Calculated properties

Crystal; System; Theory; Ionization energy [eV]
InTe; nanosheet, bilayer, 180° twist, Te above a hollow site; PBEsol+D3; 5.03